DFT results

Crystal; Symmetry; Theory; Density of states within about 0.2 eV of the Fermi level [states/eV per atom]
Cu2AgNi; P2; DFT (LDA); 0.500